When the (100) facet of Mg2La2Sb2N [I4/mmm] (9.1 Å film) is calculated with r²SCAN+SOC (remark: doubtful: it includes the strain energy of another functional's geometry), the E_surf is 0.95 J/m2.
When the (100) facet of UCuSb2 [P4/nmm] (4.3 Å film) is calculated with CHGNet 0.3.0 (machine-learned potential), the E_surf is 0.40 J/m2.
When the (010) facet of YScN2 [C2/m] (5.0 Å film) is calculated with PBEsol, the E_surf is 2.73 J/m2.
When the (11-20) facet of BaVF6 [R-3m] (11.1 Å film) is calculated with MACE-MPA-0+D3(BJ) (machine-learned potential), the E_surf is 0.38 J/m2.
We ran HISS+SOC on the (100) facet of Li4CuNBr2 [Immm] (3.6 Å film) (remark: doubtful: it includes the strain energy of another functional's geometry) and found that its E_surf is 0.60 J/m2.
We ran HISS+SOC on the (100) facet of BaZn2Si2 [I4/mmm] (8.9 Å film) (remark: doubtful: it includes the strain energy of another functional's geometry) and found that its E_surf is 0.84 J/m2.
We ran r²SCAN+rVV10+SOC on the (10-10) facet of MgYAl4 [P-3m1] (14.3 Å film) (remark: doubtful: it includes the strain energy of another functional's geometry) and found that its E_surf is 1.21 J/m2.
When the (110) facet of Ru2AuAl3 [P4/mmm] (4.3 Å film) is calculated with r²SCAN+SOC (remark: doubtful: it includes the strain energy of another functional's geometry), the E_surf is 1.94 J/m2.
We ran SevenNet-l3i5 (machine-learned potential) on the (100) facet of CaCo2P2 [P4/nmm] (7.7 Å film) and found that its E_surf is 1.06 J/m2.
We ran HSE06 on the (100) facet of PdPtGe [P4/nmm] (9.6 Å film) (remark: doubtful: it includes the strain energy of another functional's geometry) and found that its E_surf is 1.38 J/m2.
We ran PBEsol on the (110) surface of Ba2SrGa [P4/mmm] (14.5 Å film) and found that its E_surf is 0.44 J/m2.
When the (0001) facet of Ti3Nb2Al2 [R-3m] (13.3 Å film) is calculated with PET-OMAD-S (machine-learned potential), the E_surf is 2.49 J/m2.
When the (100) facet of PbFCl-type GdOCl (5.8 Å film) is calculated with PBEsol+SOC, the E_surf is 0.90 J/m2.
When the (010) surface of LaY5Sb6 [C2/m] (6.5 Å film) is calculated with PET-MAD-S 1.6 (machine-learned potential), the E_surf is 1.22 J/m2.
We ran HSE06 on the (110) surface of Sc4ZrAg5 [P4/mmm] (9.5 Å film) (remark: doubtful: it includes the strain energy of another functional's geometry) and found that its E_surf is 1.25 J/m2.
When the (100) facet of SrCa2Pd2 [P4/mbm] (15.8 Å film) is calculated with r2SCAN, the E_surf is 0.67 J/m2.
When the (101) surface of La2Rh2Pd [P4/mbm] (5.1 Å film) is calculated with r2SCAN, the E_surf is 1.05 J/m2.
We ran r²SCAN+SOC on the (10-10) facet of HfZrSn [P-62m] (6.7 Å film) (remark: doubtful: it includes the strain energy of another functional's geometry) and found that its E_surf is 1.93 J/m2.
We ran HSE06 on the (11-20) facet of Cr2MoVN4 [P-6m2] (5.5 Å film) (remark: doubtful: it includes the strain energy of another functional's geometry) and found that its E_surf is 2.91 J/m2.
We ran PBEsol on the (110) surface of CdHgTe2 [I-42d] (9.2 Å film) and found that its E_surf is 0.22 J/m2.
When the (110) facet of Rb3As2 [C2/c] (6.3 Å film) is calculated with MACE-MPA-0 (machine-learned potential), the E_surf is 0.09 J/m2.
We ran r²SCAN+rVV10 on the (001) facet of inverse trirutile Cr2TeO6 (9.1 Å film) (remark: doubtful: it includes the strain energy of another functional's geometry) and found that its E_surf is 1.91 J/m2.
When the (100) facet of Cu2InAlTe4 [I-42m] (12.2 Å film) is calculated with optPBE-vdW (remark: doubtful: it includes the strain energy of another functional's geometry), the E_surf is 0.52 J/m2.
When the (100) facet of HfPd2Si2 [I4/mmm] (5.8 Å film) is calculated with HSE06 (remark: doubtful: it includes the strain energy of another functional's geometry), the E_surf is 1.86 J/m2.